Crystal  Symmetry  Functional  Computed least direct gap [eV]
Li2SnO3  C2/m  DFT (PBE)  3.28